First-principles data

PBEsol gives a (1 1 0) slab of Al2MnCu (space group P4/mmm, No. 123) (t_film = 8.0 Å) a D(E) averaged from about 0.2 eV below to about 0.2 eV above E_F of 0.576 states/eV per atom, a spin polarisation of the electronic states near the Fermi level of -15.07 % and a maximum site-projected spin moment of 3.060 Bohr magnetons. PBEsol predicts that a (11-20) slab of InAlSb2 (space group R3m, No. 160) (t_film = 8.9 Å) has a surface energy per unit area of 0.53 J/m2. PBE+D3 predicts that a (10-10) slab of wurtzite SiC (hydrogen-terminated film, 13.3 Å thick) has an electron affinity of 2.35 eV. PET-MAD-S 1.6 (machine-learned potential) gives Mo3Al (space group Immm, No. 71) a V/N of 15.5 Å³ per atom. PBE predicts that ZrHfGeSiO8 (space group Pmmm) has an E_form of -2.55 eV atom⁻¹. PBE gives a B atom occupying a C lattice site (next to 3 Ta and 3 Ti) in Ta2TiC3 (space group P-3m1, No. 164) (1 of 12 replaced) a length of lattice vector a of 3.148 Å, a length of lattice vector c of 7.684 Å, an average bond length at the dopant site (6 nearest neighbors) of 2.235 Å and a relative change in mean atomic volume of 0.739 %. PBEsol gives a Hg atom occupying a Ga lattice site in Li2Ga (space group Cmcm, No. 63) (1 of 12 replaced) (remark: doubtful) a length of lattice vector a of 4.514 Å, a cell parameter along the b axis of 9.466 Å, a length of lattice vector c of 4.346 Å and an average bond length at the dopant site (14 nearest neighbors) of 2.921 Å. PBE+D3(BJ) gives MoSSe (space group P-3m1, No. 164) a V/N of 18.4 Å³ per atom. TPSS predicts that a neutral Zn-on-Mg antisite (site 1 of 2) in Mg2Zn3S5 (space group Cm) (30-atom cell, from the pure elements) (remark: doubtful: it includes the strain energy of another functional's geometry) has a defect formation enthalpy ΔH_f of 1.41 eV. PBE+D3(BJ) gives a freestanding sheet of TiMoSe4 (space group Pmma, No. 51) (layer count 2) a vacuum work function of 5.55 eV. PBEsol gives MgTaNbO6 (space group P-421m) a theoretical bandgap energy of 2.43 eV. AM05 gives the (010) surface of AlTaO4 (space group Pbcn) (11.3 Å film) (remark: doubtful: it includes the strain energy of another functional's geometry) a surface energy per unit area of 1.40 J/m2. r2SCAN+D3(BJ)-ATM predicts that a neutral missing La atom (7-fold site) in La2Ti2O7 (space group Cmc21, No. 36) (44-atom simulation cell) has a total magnetic moment per cell of 3 Bohr magnetons and a maximum site-projected spin moment of 0.671 Bohr magnetons. AM05 predicts that NaLiTa2O6 (space group R3, No. 146) has a theoretical widest DOS gap near the Fermi level E_F of 3.307 eV and a theoretical highest occupied to lowest unoccupied eigenvalue gap of 3.307 eV. PBE predicts that a Sc atom occupying a Nb lattice site in NbSiC2 (space group P63mc, No. 186) (1 of 8 replaced) (remark: doubtful: it includes the strain energy of another functional's geometry) has a substitutional energy of -0.67 eV. PBE gives MnFePt6 (space group P4/mmm, No. 123) a length of lattice vector a of 3.917 Å, a length of lattice vector c of 7.844 Å, a crystallographic density D_x of 17.68 g cm⁻³, a mean distance to the closest neighbouring atom of 2.759 Å and a mean Pt–neighbor distance (12 nearest neighbors) of 2.771 Å. PBEsol predicts that a (001)-cut slab of RbBr (~10 Å thick, outermost Rb replaced by Cs) has a theoretical minimum direct energy gap of 4.289 eV. PBE gives the (001) surface of beta-FeB (space group Pnma) (4.0 Å film) a surface energy per unit area of 2.65 J/m2. PBE predicts that a neutral Ba self-interstitial in KBa4Sb3O (space group I4/mcm, No. 140) (36-atom simulation cell) has a total magnetic moment per cell of 1.997 Bohr magnetons and a maximum site-projected spin moment of 0.073 Bohr magnetons. rVV10 predicts that δ3-MoN has a D(E) averaged from about 0.4 eV below to about 0.4 eV above E_F of 0.401 states/eV per atom. PBEsol predicts that a (1 0 0) slab of Sc3RuC4 (space group Immm, No. 71) (t_film = 6.6 Å) has a D(E) averaged from about 0.2 eV below to about 0.2 eV above E_F of 0.696 states/eV per atom. PBEsol predicts that a Sb atom occupying a Ge lattice site in GeS (space group R3m, No. 160) (6.25% Sb doping) has a length of lattice vector a of 3.759 Å, a length of lattice vector c of 9.575 Å, an average bond length at the dopant site (6 nearest neighbors) of 2.754 Å and a relative change in mean atomic volume of 1.684 %. PBE gives a (1 1 0) slab of BaSrPt2Sb6 (space group Amm2, No. 38) (t_film = 10.6 Å) a vacuum work function of 3.74 eV. MS2 predicts that Ge substituting for C (site 1 of 2) in graphite (C) (space group P63/mmc) (1 in 36) (remark: doubtful: it includes the strain energy of another functional's geometry) has a substitutional energy of 5.95 eV. LDA gives a Sb atom occupying a Te lattice site (next to 3 Cd and 1 Mn) in Cd3MnTe4 (space group Pmm2, No. 25) (1 of 16 replaced) (remark: doubtful: it includes the strain energy of another functional's geometry) a substitutional energy of 1.39 eV. r2SCAN predicts that a (1 1 0) slab of Ge3Sn (space group C2/m, No. 12) (hydrogen-terminated film, 11.9 Å thick) (remark: doubtful: it includes the strain energy of another functional's geometry) has an excess energy per unit surface area vs. the bulk and free H2 molecules of 0.392 J/m2. PBE+D3 predicts that a (11-20) slab of Al3PAs2 (space group P3m1, No. 156) (t_film = 5.9 Å) has an electron affinity of 5.10 eV. r2SCAN predicts that a neutral missing Si atom in stishovite (SiO2) (24-atom simulation cell) (remark: doubtful: the moment doesn't fit the electron count, so bands are partly filled on this k-mesh) has a total magnetic moment per cell of 3.876 Bohr magnetons and a maximum site-projected spin moment of 0.518 Bohr magnetons. PET-OMAD-S (machine-learned potential) predicts that SnGeSi4 (space group Imm2, No. 44) has a G_VRH of 38.26 GPa, a Hill-averaged Young's modulus of 97.65 GPa, a ν_VRH of 0.276, a Vickers hardness (empirical model) of 5.777 GPa, a longitudinal wave velocity of the polycrystalline aggregate of 5.762 km s⁻¹ and a shear sound speed (polycrystalline) of 3.203 km s⁻¹. LDA predicts that a (110) film of SnSe (about 11 Å thick, with S for the outermost Se) has a theoretical bandgap energy of 0.00 eV. GFN1-xTB (tight binding) gives NbW2MoSe8 (space group Pmm2, No. 25) a D(E) averaged from about 0.4 eV below to about 0.4 eV above E_F of 0.308 states/eV per atom. rSCAN predicts that Ge substituting for Si (4-fold site) in CoNiSi4 (space group R-3m) (6.25% Ge) has a D(E) averaged from about 0.4 eV below to about 0.4 eV above E_F of 0.186 states/eV per atom.